Calculated properties

Task: estimate the GW (G₀W₀@PBE) result for chalcopyrite BeSiN2 in I-42d.
Answer: calculated band gap 5.1 eV

Q: What does GW (G₀W₀@PBE) give for Fe2P-type BaCl₂?
A: The calculated band gap is 6.8 eV.

Task: estimate the HSE06@PBE result for rhombohedral KNbO₃ in R3m (-2% uniaxial strain parallel to [0001]).
Answer: calculated band gap 4.2 eV

Task: estimate the PW91 result for La₄O₃S₃ in P2/m (6 GPa).
Answer: calculated band gap 1.2 eV

Task: estimate the HSE06@PBE result for ordered Al₀.₇₅Ga₀.₂₅P in P4̄3m.
Answer: calculated band gap 2.3 eV

Task: estimate the HSEsol result for Pb₆SSe₅ in C2/m.
Answer: calculated band gap 0.8 eV

Task: estimate the HSE06@PBE result for a two-dimensional crystal of In₄TeSeS₂ (uniaxial strain ε_yy = +2%, y in-plane and ⊥ shortest lattice vector).
Answer: calculated band gap 2.0 eV

Q: What does PBE0 give for KTlBr₂ in P3̄m1?
A: The calculated band gap is 4.8 eV.